Simulation summary

GGA-PBEsol predicts that MgZr3Zn2NiAl2 in Amm2, #38 (remark: without LO-TO splitting) has a top optical phonon of 355 cm-1.
MACE-MPA-0 (machine-learned potential) predicts that Co4Al3Ge in P4/mmm, #123 has a volume of 11.6 Å³/atom.
optB88-vdW gives Y2ScPt6Pd3 in C2/m, #12 (+1.5% (010) biaxial strain) a computed band gap of 0.00 eV.
mBEEF predicts that Mg2GaBiO6 in R3, #146 (-4.5% (10-10) biaxial strain) has an energy relative to the unstrained cell of 42.87 meV/atom and a mean in-plane stress, positive in tension of -14.35 GPa.
DD-r²SCANH gives SrZn2F6 in C2/m, #12 (+1.2% (001) biaxial strain) a computed smallest direct gap of 10.96 eV.
HSE06+D3(BJ) predicts that gallium selenide in Cm, #8 has a computed band gap of 1.33 eV. Experiment gives GaSe (phase not stated) a band gap of 2.13 eV (0 K).
vdW-DF2 gives Cs3ClBr2 in Immm a volume of 48.4 Å³/atom.
PET-OMat-S (machine-learned potential) predicts that Co2AgAl3 in P4/mmm, #123 has an energy of formation of -0.42 eV/atom.
GGA-PBEsol predicts that TiCo4Cu3 in I4/mmm, #139 has a density of states within about 0.2 eV of the Fermi level of 1.150 states/eV per atom, a spin polarisation near the Fermi level of -60.71 %, a shear modulus (Hill average) of 77.53 GPa, a Young's modulus (Hill average) of 205.0 GPa, an elastic constant C11 of 265.6 GPa and an elastic constant C12 of 175.1 GPa.
r²SCAN predicts that ordered Mg0.75Zn0.25O in P3m1, #156 (uniaxial [0001] strain of +2%, laterally clamped) has a computed smallest direct gap of 2.607 eV.
PET-OMat-S (machine-learned potential) predicts that Ca2AgZn in P4/mmm has a shear modulus (Hill average) of 18.33 GPa, a Young's modulus (Hill average) of 46.41 GPa, an elastic constant C11 of 59.20 GPa, an elastic constant C12 of 16.57 GPa, an elastic constant C13 of 23.43 GPa and an elastic constant C33 of 51.85 GPa.
PET-OMat-S (machine-learned potential) gives lanthanum lutetium oxide in Pnma, #62 (uniaxial [100] strain of +2%) an energy relative to the unstrained cell of 3.504 meV/atom and a uniaxial stress, positive in tension of 3.853 GPa.